First-principles data

When Ga3Ge (I4/mmm) is calculated with r2SCAN, the reflectivity (450 nm) is 89 %, the reflectivity (550 nm) is 89 %, the reflectivity (633 nm) is 86 % and the reflectivity (650 nm) is 86 %.

We ran r2SCAN on Sc8MgC5 (#12) and found that its reflectivity (450 nm) is 37 %, its reflectivity (550 nm) is 39 %, its reflectivity (633 nm) is 40 % and its reflectivity (650 nm) is 42 %.

When Sc2CoPt (#123) is calculated with r2SCAN, the reflectivity (450 nm) is 48 %, the reflectivity (550 nm) is 42 %, the reflectivity (633 nm) is 46 % and the reflectivity (650 nm) is 47 %.

We ran r2SCAN on YMgRh4 (F-43m) and found that its reflectivity (450 nm) is 66 %, its reflectivity (550 nm) is 65 %, its reflectivity (633 nm) is 68 % and its reflectivity (650 nm) is 68 %.